According to r2SCAN meta-GGA, cleavage on the (100) plane of BeTe (space group F-43m) (cut between atomic planes 1.42 Å apart, with Be outermost on one side and Te on the other) (remark: on a k-mesh that may miss the band edges) has a calculated band-gap energy at an unrelaxed cleavage opening of 1.05 Å of 0.16 eV, a calculated band-gap energy at an unrelaxed cleavage opening of 1.4 Å of 0.00 eV, a calculated band-gap energy at an unrelaxed cleavage opening of 1.9 Å of 0.00 eV, a calculated band-gap energy at an unrelaxed cleavage opening of 2.6 Å of 0.00 eV and a calculated band-gap energy at an unrelaxed cleavage opening of 3.6 Å of 0.00 eV.